formula  case  functional  remark  result
amorphous In-Ga oxide (In:Ga = 1:2)  O atom (bonded to 3 Ga; 3.19 Å from the defect) at an O vacancy holding one H (charge -1; as H on metal; the missing O was bonded to 1 In and 2 Ga; nearest metals Ga at 1.8 Å, In at 2.1 Å, Ga at 2.4 Å, In at 3.0 Å and Ga at 3.6 Å)  r2SCAN meta-GGA  not checked against measurements; a learned potential made the glass; it may ionize in a larger cell; metals trap two of the electrons, and in HSE06 such forms are almost never as stable as charge +1; without the cell's charged background, about 0.2 eV higher per unit of positive charge; with the core hole its sign may differ  initial-state O 1s core-level binding energy shift relative to the O average in the defect-free film 0.16 eV; defect-induced initial-state shift in the O 1s binding energy of the same atom -0.05 eV
amorphous Ga-Zn oxide (Ga:Zn = 1:5)  O atom (bonded to 1 Ga and 2 Zn; 3.94 Å from the defect) at an O vacancy holding one H (charge -1; as H on metal; the missing O was bonded to 4 Zn; nearest metals Zn at 1.6 Å, Zn at 1.8 Å, Zn at 1.8 Å, Zn at 2.5 Å and Zn at 3.4 Å)  r2SCAN meta-GGA  not checked against measurements; a learned potential made the glass; metals trap two of the electrons, and in HSE06 such forms are almost never as stable as charge +1; without the cell's charged background, about 0.2 eV higher per unit of positive charge; with the core hole its sign may differ  initial-state O 1s core-level binding energy shift relative to the O average in the defect-free film -0.07 eV; defect-induced initial-state shift in the O 1s binding energy of the same atom 0.00 eV
amorphous In-Ga-Zn oxide (In:Ga:Zn = 2:3:1)  O atom (bonded to 2 Ga; to 3 Ga without the defect; 1.53 Å from the defect) at interstitial H (charge +1; as a hydroxyl; nearest metals Ga at 2.3 Å, Ga at 2.5 Å, Ga at 2.5 Å, Ga at 2.9 Å and Zn at 3.0 Å)  r2SCAN meta-GGA  not checked against measurements; a learned potential made the glass; includes a lasting rearrangement of the glass; without the cell's charged background, about 0.2 eV higher per unit of positive charge; with the core hole its sign may differ  initial-state O 1s core-level binding energy shift relative to the O average in the defect-free film -0.05 eV; defect-induced initial-state shift in the O 1s binding energy of the same atom -0.26 eV
amorphous-phase Ga2O3  O atom (bonded to 3 Ga; 3.50 Å from the defect) at an O vacancy with one H 2.6 Å away (charge -1; as H on metal; the missing O was bonded to 4 Ga; the metals nearest to the vacant site are Ga at 1.5 Å, Ga at 1.8 Å, Ga at 2.3 Å, Ga at 2.3 Å and Ga at 3.3 Å)  r2SCAN meta-GGA  not checked against measurements; a learned potential made the glass; metals trap two of the electrons; without the cell's charged background, about 0.2 eV higher per unit of positive charge; with the core hole its sign may differ  initial-state O 1s core-level binding energy shift relative to the O average in the defect-free film 0.23 eV; defect-induced initial-state shift in the O 1s binding energy of the same atom 0.03 eV
amorphous In-Ga-Zn oxide (In:Ga:Zn = 1:1:2)  O atom (bonded to 1 Ga and 2 Zn; 3.14 Å from the defect) (the lower in shift of 2 such) at an O vacancy (charge 0; the missing O was bonded to 1 Ga and 3 Zn; nearest metals Ga at 1.4 Å, Zn at 1.7 Å, Zn at 1.7 Å, Zn at 2.3 Å and Zn at 3.3 Å)  r2SCAN meta-GGA  not checked against measurements; a learned potential made the glass; with the core hole its sign may differ  initial-state O 1s core-level binding energy shift relative to the O average in the defect-free film -0.24 eV; defect-induced initial-state shift in the O 1s binding energy of the same atom 0.22 eV
amorphous-phase InGaZnO4  O atom (bonded to 1 In, 1 Ga and 1 Zn; 3.07 Å from the defect) at an O vacancy with one H 2.2 Å away (charge -1; as H on metal; the missing O was bonded to 1 Ga and 2 Zn; the metals nearest to the vacant site are Zn at 1.6 Å, Ga at 1.7 Å, Zn at 1.7 Å, Zn at 2.7 Å and Zn at 3.3 Å)  r2SCAN meta-GGA  not checked against measurements; a learned potential made the glass; it may ionize in a larger cell; metals trap two of the electrons, and in HSE06 such forms are almost never as stable as charge +1; without the cell's charged background, about 0.2 eV higher per unit of positive charge; with the core hole its sign may differ  initial-state O 1s core-level binding energy shift relative to the O average in the defect-free film -0.42 eV; defect-induced initial-state shift in the O 1s binding energy of the same atom 0.31 eV
amorphous In-Zn oxide (In:Zn = 5:1)  O atom (neighbours In at 2.06 Å (which has 4 O), In at 2.13 Å (6 O), In at 2.13 Å (6 O), In at 2.46 Å (6 O)), defect-free, quenched sample 5  r2SCAN meta-GGA  not checked against measurements; a learned potential made the glass  initial-state O 1s core-level binding energy shift relative to the O average in the defect-free film 0.00 eV
amorphous-phase In2O3  O atom (bonded to 3 In; 3.65 Å from the defect) at an O vacancy (charge +2; the missing O was bonded to 3 In; nearest metals In at 2.0 Å, In at 2.1 Å, In at 2.2 Å, In at 3.4 Å and In at 3.6 Å)  r2SCAN meta-GGA  not checked against measurements; a learned potential made the glass; without the cell's charged background, about 0.2 eV higher per unit of positive charge; with the core hole its sign may differ  initial-state O 1s core-level binding energy shift relative to the O average in the defect-free film -0.26 eV; defect-induced initial-state shift in the O 1s binding energy of the same atom -0.04 eV